compound	space group	system	theory	result
rhombohedral sodium lithium niobium oxide NaLiNb2O6	R3	+1.5% (11-20) biaxial strain	HSE06@PBE	calculated lowest direct bandgap 4.989 eV
rhombohedral Cu2GeO6Sn	R3	-	LDA	net magnetic moment μ 0.20 Bohr magnetons per atom